First-principles data

Within r²SCAN, NaZn4As3 (R-3m, rhombohedral) is found to have a crystallographic density D_x of 5.23 g/cm^3, an energy above the lowest-energy combination of other phases of -16 meV per atom and a cohesive energy of 2.30 eV per atom.
Within HSE06+D3, MgCd3S4 (P-43m) is found to have a magnetic moment per atom of 0.0 μ_B/atom.
Interstitial H (H_i) in Sn3GeO5 (P2_1, monoclinic) was studied in r²SCAN, against HSE06's band edges, where its defect donor level below the conduction band edge equals 1.27 eV, its acceptor charge transition level referenced to the VBM equals 1.06 eV, its deepest defect level measured from the nearest band edge equals 1.06 eV and its defect formation energy of the +1 hydrogen interstitial at the valence band edge with respect to gaseous H2 equals 0.39 eV.
Within r²SCAN+rVV10, the (110) surface of fcc Ir (Fm-3m) is found to have a work function of 5.2 eV. Experimentally, it has a work function of 5.42 eV (fcc, single crystal, (110) face, field emission retarding potential).
Within r²SCAN, Si31O60(PO4) (C2, monoclinic) is found to have a V/N of 14 Å3/atom.
CaYCu4Si4 (P4/mmm) was studied in r²SCAN, where its E_f equals -0.5 eV per atom.
Within r²SCAN, the (100) surface of tetragonal BaTiO3 (P4mm) (on: anion) is found to have a H adsorption energy at an anion site of 0.59 eV.
a Hf3TaC4(110) slab (P4/mmm, tetragonal) was studied in r²SCAN, where its adsorption energy of intact H2O (r²SCAN) equals -0.76 eV.